Computed values

- α-GeSe (space group Pnma), Ca on Ge's site: r2SCAN+rVV10 Bader charge of the Ca atom (defect charge 0) 1.48 e